Calculations on Y3TiO (Pm-3m) with r²SCAN yield a D_calc of 4.880 g/cm³, a mean nearest-neighbour distance of 2.614 Å, a lattice parameter a of 4.827 Å and a ⟨d_NN⟩ (Ti site, 12-fold coordination) of 3.413 Å.
With SevenNet-l3i5 (machine-learned potential), we obtain for NiMo5Ir2 (P-4m2) (remark: without LO-TO splitting) a highest phonon wavenumber at q = 0 (without LO–TO splitting) of 162 cm⁻¹.
With WC, we obtain for In4Ga2N3As3 (P3m1) (remark: doubtful: it includes the strain energy of another functional's geometry) a ΔH_f of 0.01 eV atom⁻¹.
With DSH, we obtain for BeMnS2 (I-42d) (at a pressure of 4.5 GPa) a computed bandgap energy of 4.13 eV.
Calculations on ZrTi2NiSi4 (Pm) (-3.6% biaxial strain parallel to (001), zero out-of-plane strain) with GGA-PBEsol yield a mean nearest-neighbour distance of 2.347 Å, a shortest Si nearest-neighbour distance of 2.176 Å and a distance from silicon to the furthest atom in its first coordination sphere of 2.682 Å.
Calculations on Al8PAs5Sb2 (R3m) ((11-20) in-plane biaxial strain of +0.5%) with GGA-PBEsol yield an atomic volume of 24.3 Å³ per atom.
Calculations on La4NiAg2Ga (R-3m) (at the lattice parameters of La4AuAg2Ga) with r²SCAN yield a computed bandgap energy of 0.00 eV.
With r²SCAN, we obtain for Li2HgSiS3Se (Cc) a ΔH_f of -0.95 eV atom⁻¹.
Calculations on BS (Fmm2) with r2SCAN+rVV10 yield an electron band mass of 0.58 mₑ.
With GGA-PBEsol, we obtain for Ni9ZnSn2 (P4/mmm) an elastic stiffness coefficient c13 of 161.8 GPa, an elastic stiffness coefficient c33 of 249.7 GPa, an elastic stiffness coefficient c44 of 115.3 GPa, a highest spin moment of any atom of 0.420 μB, a polycrystalline Poisson's ratio ν (Hill average) of 0.315 and a longitudinal acoustic velocity (polycrystalline average) of 5.592 km s⁻¹.
Calculations on In2Al3P5 (R3m) ((0001) in-plane biaxial strain of +1%) with GFN1-xTB (tight binding) yield an E_strain of 1.812 meV per atom and an average in-plane normal stress (+ tensile, − compressive) of 1.261 GPa.
Calculations on Fe3Rh2 (P4/mmm) with GGA-PBEsol (remark: without LO-TO splitting) yield a highest phonon wavenumber at q = 0 (without LO–TO splitting) of 291 cm⁻¹.